HSE06 hybrid DFT gives AmK2Cl6 (P2_1/c) a calculated smallest direct band-gap energy E_g,dir of 1.83 eV. r2SCAN meta-GGA gives ZnSrB2O5 (C2) a mean Bader atomic volume of strontium of 16.6 Å^3, a mean Bader atomic volume of zinc of 11.0 Å^3, a mean Bader atomic volume of boron of 1.6 Å^3 and a mean Bader atomic volume of oxygen of 15.1 Å^3. r2SCAN+rVV10 predicts that NpNaRb2Cl6 (P2_1/c) has a spontaneous magnetization of 0.15 T. r2SCAN+U gives NiFr2F5 (P4/mmm) a mean atomic volume of 22.2 Å³/atom. r2SCAN meta-GGA gives Pt2Pd6Mo (C2/m) a bare Drude plasma energy of 3.68 eV, a minimum unscreened plasma energy over polarizations of 3.24 eV, a Q_LSP (−ε′/ε″) at 633 nm of 0.52, a solar-weighted absorptance of an optically thick sample of 26 %, a T_vis of a 10 nm film of 11 % and a spectral extent of optical hyperbolicity of 0.00 eV. r2SCAN meta-GGA predicts that Ga2Mn2Cr3 (R-3m) has a Cr 3d PDOS at E_F (states/eV/Cr atom) of 0.48, a Mn 3d PDOS at E_F (states/eV/Mn atom) of 0.36, a Ga 4s PDOS at E_F (states/eV/Ga atom) of 0.070 and a Ga 4p PDOS at E_F (states/eV/Ga atom) of 0.23. r2SCAN meta-GGA gives ZrTe (P-6m2) a per-atom electron population of the occupied Zr(4d) states of 3.3, a centroid of the occupied Zr 4d PDOS (E_F = 0) of -2.54 eV, a per-atom electron population of the occupied Te(5s) states of 1.6, a centroid of the occupied Te 5s PDOS (E_F = 0) of -12.70 eV, a per-atom electron population of the occupied Te(5p) states of 4.3 and a centroid of the occupied Te 5p PDOS (E_F = 0) of -4.46 eV. r2SCAN+rVV10 predicts that Ag2CuTeSe4 (I-4) has a L* value of 68, a colour parameter a* of 4, a CIELAB b* (+ yellow, − blue) of 6 and a CIELAB chroma C* of 7.